DFT results

Formula & Symmetry & Case & Functional & Remark & Result \\
\hline
alpha-Al2O3 & - & neutral V_O, O-rich & DFT (r2SCAN) & - & unrelaxed formation energy 7.54 eV; change of net moment 0.0 μB \\
tetragonal AgZnAsO4 & I-4 & H_i, in equilibrium with the phases into which the crystal would decompose & r²SCAN with HSE06 band edges & further charges may be stable & formation energy with Fermi level in mid gap 0.71 eV \\
orthorhombic Cd2BeO3 & Cmc21 & N_O, site 8b at 0.14 0.19 0.55 & r²SCAN with HSE06 band edges & - & emission width at 300 K (hole capture at charge -1) 0.45 eV \\
β-V4As3 & - & (10-1) slab, As-terminated, with V and VAs beneath & DFT (r2SCAN) & - & surface energy 1.35 J/m2 \\